Relaxed structures from a DFT study of an ordered alloy with In on 1 of 16 Ru sites in Ru (P63/mmc); neutral Ru15In cell of symmetry P-6m2, in tension along [0001]

They can include metastable forms, forms that only their symmetry keeps from distorting, and reference structures, such as a clean host or a free molecule. Many lattices were held, and may come from another functional.

The crystal with its guest (Ru15In), relaxed in r2SCAN with the lattice free:
{"group": "P-6m2", "cell": {"a": 5.45, "c": 8.627}, "sites": [["In", "1e", "2/3", "1/3", 0], ["Ru", "1f", "2/3", "1/3", 0.5], ["Ru", "2h", "1/3", "2/3", 0.249], ["Ru", "3j", 0.1683, 0.3366, 0], ["Ru", "3k", 0.17, 0.3401, 0.5], ["Ru", "6n", 0.3274, 0.1637, 0.2591]]}

The crystal with its guest (Ru15In), relaxed in r2SCAN with its tensile strain held at 1% and its other strains free:
{"group": "P-6m2", "cell": {"a": 5.436, "c": 8.713}, "sites": [["In", "1a", 0, 0, 0], ["Ru", "1b", 0, 0, 0.5], ["Ru", "2i", "2/3", "1/3", 0.249], ["Ru", "3j", 0.5016, 0.0031, 0], ["Ru", "3k", 0.5034, 0.0067, 0.5], ["Ru", "6n", 0.1696, 0.3392, 0.2598]]}

The crystal with its guest (Ru15In), relaxed in r2SCAN with its tensile strain held at 2.5% and its other strains free:
{"group": "P-6m2", "cell": {"a": 5.418, "c": 8.843}, "sites": [["In", "1a", 0, 0, 0], ["Ru", "1b", 0, 0, 0.5], ["Ru", "2i", "2/3", "1/3", 0.2487], ["Ru", "3j", 0.5013, 0.0027, 0], ["Ru", "3k", 0.5033, 0.0067, 0.5], ["Ru", "6n", 0.1695, 0.3389, 0.2611]]}

The crystal with its guest (Ru15In), relaxed in r2SCAN with its tensile strain held at 5% and its other strains free:
{"group": "P-6m2", "cell": {"a": 5.391, "c": 9.058}, "sites": [["In", "1a", 0, 0, 0], ["Ru", "1b", 0, 0, 0.5], ["Ru", "2i", "2/3", "1/3", 0.248], ["Ru", "3j", 0.5008, 0.0017, 0], ["Ru", "3k", 0.5032, 0.0064, 0.5], ["Ru", "6n", 0.1691, 0.3383, 0.2635]]}

The crystal with its guest (Ru15In), relaxed in r2SCAN with its tensile strain held at 7.5% and its other strains free:
{"group": "P-6m2", "cell": {"a": 5.366, "c": 9.274}, "sites": [["In", "1a", 0, 0, 0], ["Ru", "1b", 0, 0, 0.5], ["Ru", "2i", "2/3", "1/3", 0.2441], ["Ru", "3j", 0.5002, 0.0005, 0], ["Ru", "3k", 0.5035, 0.007, 0.5], ["Ru", "6n", 0.169, 0.3381, 0.2673]]}

The crystal with its guest (Ru15In), relaxed in r2SCAN with its tensile strain held at 10% and its other strains free:
{"group": "P-6m2", "cell": {"a": 5.342, "c": 9.49}, "sites": [["In", "1e", "2/3", "1/3", 0], ["Ru", "1f", "2/3", "1/3", 0.5], ["Ru", "2h", "1/3", "2/3", 0.2348], ["Ru", "3j", 0.166, 0.3321, 0], ["Ru", "3k", 0.1709, 0.3418, 0.5], ["Ru", "6n", 0.329, 0.1645, 0.2721]]}

The crystal with its guest (Ru15In), relaxed in r2SCAN with its tensile strain held at 15% and its other strains free:
{"group": "P-6m2", "cell": {"a": 5.295, "c": 9.921}, "sites": [["In", "1a", 0, 0, 0], ["Ru", "1b", 0, 0, 0.5], ["Ru", "2i", "2/3", "1/3", 0.222], ["Ru", "3j", 0.0036, 0.5018, 0], ["Ru", "3k", 0.5057, 0.0113, 0.5], ["Ru", "6n", 0.1674, 0.3348, 0.2812]]}

The crystal with its guest (Ru15In), relaxed in r2SCAN with its tensile strain held at 17.5% and its other strains free:
{"group": "P-6m2", "cell": {"a": 5.273, "c": 10.137}, "sites": [["In", "1a", 0, 0, 0], ["Ru", "1b", 0, 0, 0.5], ["Ru", "2i", "2/3", "1/3", 0.2175], ["Ru", "3j", 0.0036, 0.5018, 0], ["Ru", "3k", 0.5066, 0.0133, 0.5], ["Ru", "6n", 0.1667, 0.3334, 0.2857]]}

The crystal with its guest (Ru15In), relaxed in r2SCAN with its tensile strain held at 12.5% and its other strains free:
{"group": "P-6m2", "cell": {"a": 5.318, "c": 9.705}, "sites": [["In", "1a", 0, 0, 0], ["Ru", "1b", 0, 0, 0.5], ["Ru", "2i", "2/3", "1/3", 0.2271], ["Ru", "3j", 0.0028, 0.5014, 0], ["Ru", "3k", 0.5049, 0.0099, 0.5], ["Ru", "6n", 0.1678, 0.3356, 0.2768]]}

The crystal with its guest (Ru15In), relaxed in PBEsol with the lattice free:
{"group": "P-6m2", "cell": {"a": 5.423, "c": 8.597}, "sites": [["In", "1a", 0, 0, 0], ["Ru", "1b", 0, 0, 0.5], ["Ru", "2i", "2/3", "1/3", 0.2492], ["Ru", "3j", 0.5015, 0.003, 0], ["Ru", "3k", 0.5031, 0.0063, 0.5], ["Ru", "6n", 0.1696, 0.3392, 0.2588]]}

The crystal with its guest (Ru15In), relaxed in PBEsol with its tensile strain held at 1% and its other strains free:
{"group": "P-6m2", "cell": {"a": 5.41, "c": 8.683}, "sites": [["In", "1e", "2/3", "1/3", 0], ["Ru", "1f", "2/3", "1/3", 0.5], ["Ru", "2h", "1/3", "2/3", 0.2492], ["Ru", "3j", 0.168, 0.3361, 0], ["Ru", "3k", 0.1698, 0.3396, 0.5], ["Ru", "6n", 0.3276, 0.1638, 0.2595]]}

The crystal with its guest (Ru15In), relaxed in PBEsol with its tensile strain held at 2.5% and its other strains free:
{"group": "P-6m2", "cell": {"a": 5.392, "c": 8.812}, "sites": [["In", "1e", "2/3", "1/3", 0], ["Ru", "1f", "2/3", "1/3", 0.5], ["Ru", "2h", "1/3", "2/3", 0.2491], ["Ru", "3j", 0.1678, 0.3357, 0], ["Ru", "3k", 0.1697, 0.3394, 0.5], ["Ru", "6n", 0.328, 0.164, 0.2607]]}

The crystal with its guest (Ru15In), relaxed in PBEsol with its tensile strain held at 5% and its other strains free:
{"group": "P-6m2", "cell": {"a": 5.365, "c": 9.027}, "sites": [["In", "1e", "2/3", "1/3", 0], ["Ru", "1f", "2/3", "1/3", 0.5], ["Ru", "2h", "1/3", "2/3", 0.2486], ["Ru", "3j", 0.1674, 0.3349, 0], ["Ru", "3k", 0.1696, 0.3392, 0.5], ["Ru", "6n", 0.3285, 0.1642, 0.263]]}

The crystal with its guest (Ru15In), relaxed in PBEsol with its tensile strain held at 7.5% and its other strains free:
{"group": "P-6m2", "cell": {"a": 5.341, "c": 9.242}, "sites": [["In", "1e", "2/3", "1/3", 0], ["Ru", "1f", "2/3", "1/3", 0.5], ["Ru", "2h", "1/3", "2/3", 0.2457], ["Ru", "3j", 0.167, 0.3339, 0], ["Ru", "3k", 0.1697, 0.3394, 0.5], ["Ru", "6n", 0.3286, 0.1643, 0.2664]]}

The crystal with its guest (Ru15In), relaxed in PBEsol with its tensile strain held at 10% and its other strains free:
{"group": "P-6m2", "cell": {"a": 5.317, "c": 9.457}, "sites": [["In", "1e", "2/3", "1/3", 0], ["Ru", "1f", "2/3", "1/3", 0.5], ["Ru", "2h", "1/3", "2/3", 0.2373], ["Ru", "3j", 0.1662, 0.3325, 0], ["Ru", "3k", 0.1702, 0.3404, 0.5], ["Ru", "6n", 0.3292, 0.1646, 0.2707]]}

The crystal with its guest (Ru15In), relaxed in PBEsol with its tensile strain held at 15% and its other strains free:
{"group": "P-6m2", "cell": {"a": 5.27, "c": 9.887}, "sites": [["In", "1e", "2/3", "1/3", 0], ["Ru", "1f", "2/3", "1/3", 0.5], ["Ru", "2h", "1/3", "2/3", 0.2237], ["Ru", "3j", 0.1652, 0.3303, 0], ["Ru", "3k", 0.1714, 0.3427, 0.5], ["Ru", "6n", 0.3314, 0.1657, 0.2795]]}

The crystal with its guest (Ru15In), relaxed in PBEsol with its tensile strain held at 17.5% and its other strains free:
{"group": "P-6m2", "cell": {"a": 5.248, "c": 10.102}, "sites": [["In", "1e", "2/3", "1/3", 0], ["Ru", "1f", "2/3", "1/3", 0.5], ["Ru", "2h", "1/3", "2/3", 0.2182], ["Ru", "3j", 0.1651, 0.3301, 0], ["Ru", "3k", 0.1723, 0.3445, 0.5], ["Ru", "6n", 0.3326, 0.1663, 0.2838]]}

The crystal with its guest (Ru15In), relaxed in PBEsol with its tensile strain held at 12.5% and its other strains free:
{"group": "P-6m2", "cell": {"a": 5.293, "c": 9.672}, "sites": [["In", "1e", "2/3", "1/3", 0], ["Ru", "1f", "2/3", "1/3", 0.5], ["Ru", "2h", "1/3", "2/3", 0.2293], ["Ru", "3j", 0.1656, 0.3311, 0], ["Ru", "3k", 0.1707, 0.3415, 0.5], ["Ru", "6n", 0.3305, 0.1653, 0.2751]]}

The crystal with its guest (Ru15In), relaxed in RPBE with the lattice free:
{"group": "P-6m2", "cell": {"a": 5.514, "c": 8.736}, "sites": [["In", "1e", "2/3", "1/3", 0], ["Ru", "1f", "2/3", "1/3", 0.5], ["Ru", "2h", "1/3", "2/3", 0.2491], ["Ru", "3j", 0.1683, 0.3366, 0], ["Ru", "3k", 0.1701, 0.3402, 0.5], ["Ru", "6n", 0.3269, 0.1634, 0.2594]]}

The crystal with its guest (Ru15In), relaxed in RPBE with its tensile strain held at 1% and its other strains free:
{"group": "P-6m2", "cell": {"a": 5.501, "c": 8.824}, "sites": [["In", "1a", 0, 0, 0], ["Ru", "1b", 0, 0, 0.5], ["Ru", "2i", "2/3", "1/3", 0.2491], ["Ru", "3j", 0.5016, 0.0031, 0], ["Ru", "3k", 0.5034, 0.0069, 0.5], ["Ru", "6n", 0.1698, 0.3397, 0.2601]]}

The crystal with its guest (Ru15In), relaxed in RPBE with its tensile strain held at 2.5% and its other strains free:
{"group": "P-6m2", "cell": {"a": 5.482, "c": 8.955}, "sites": [["In", "1e", "2/3", "1/3", 0], ["Ru", "1f", "2/3", "1/3", 0.5], ["Ru", "2h", "1/3", "2/3", 0.2489], ["Ru", "3j", 0.168, 0.336, 0], ["Ru", "3k", 0.17, 0.3401, 0.5], ["Ru", "6n", 0.3273, 0.1637, 0.2614]]}

The crystal with its guest (Ru15In), relaxed in RPBE with its tensile strain held at 5% and its other strains free:
{"group": "P-6m2", "cell": {"a": 5.455, "c": 9.173}, "sites": [["In", "1a", 0, 0, 0], ["Ru", "1b", 0, 0, 0.5], ["Ru", "2i", "2/3", "1/3", 0.2481], ["Ru", "3j", 0.5009, 0.0017, 0], ["Ru", "3k", 0.5032, 0.0065, 0.5], ["Ru", "6n", 0.1694, 0.3387, 0.264]]}

The crystal with its guest (Ru15In), relaxed in RPBE with its tensile strain held at 7.5% and its other strains free:
{"group": "P-6m2", "cell": {"a": 5.432, "c": 9.391}, "sites": [["In", "1a", 0, 0, 0], ["Ru", "1b", 0, 0, 0.5], ["Ru", "2i", "2/3", "1/3", 0.2446], ["Ru", "3j", 0.5003, 0.0006, 0], ["Ru", "3k", 0.5035, 0.0069, 0.5], ["Ru", "6n", 0.1693, 0.3386, 0.2676]]}

The crystal with its guest (Ru15In), relaxed in RPBE with its tensile strain held at 10% and its other strains free:
{"group": "P-6m2", "cell": {"a": 5.408, "c": 9.61}, "sites": [["In", "1a", 0, 0, 0], ["Ru", "1b", 0, 0, 0.5], ["Ru", "2i", "2/3", "1/3", 0.2357], ["Ru", "3j", 0.0009, 0.5005, 0], ["Ru", "3k", 0.5041, 0.0082, 0.5], ["Ru", "6n", 0.1689, 0.3377, 0.2722]]}

The crystal with its guest (Ru15In), relaxed in RPBE with its tensile strain held at 15% and its other strains free:
{"group": "P-6m2", "cell": {"a": 5.362, "c": 10.047}, "sites": [["In", "1a", 0, 0, 0], ["Ru", "1b", 0, 0, 0.5], ["Ru", "2i", "2/3", "1/3", 0.223], ["Ru", "3j", 0.0031, 0.5016, 0], ["Ru", "3k", 0.5054, 0.0107, 0.5], ["Ru", "6n", 0.1675, 0.3351, 0.2812]]}

The crystal with its guest (Ru15In), relaxed in RPBE with its tensile strain held at 17.5% and its other strains free:
{"group": "P-6m2", "cell": {"a": 5.339, "c": 10.265}, "sites": [["In", "1a", 0, 0, 0], ["Ru", "1b", 0, 0, 0.5], ["Ru", "2i", "2/3", "1/3", 0.2179], ["Ru", "3j", 0.0032, 0.5016, 0], ["Ru", "3k", 0.5063, 0.0127, 0.5], ["Ru", "6n", 0.1668, 0.3336, 0.2855]]}

The crystal with its guest (Ru15In), relaxed in RPBE with its tensile strain held at 12.5% and its other strains free:
{"group": "P-6m2", "cell": {"a": 5.384, "c": 9.828}, "sites": [["In", "1e", "2/3", "1/3", 0], ["Ru", "1f", "2/3", "1/3", 0.5], ["Ru", "2h", "1/3", "2/3", 0.2281], ["Ru", "3j", 0.1655, 0.331, 0], ["Ru", "3k", 0.1713, 0.3427, 0.5], ["Ru", "6n", 0.3307, 0.1654, 0.2768]]}
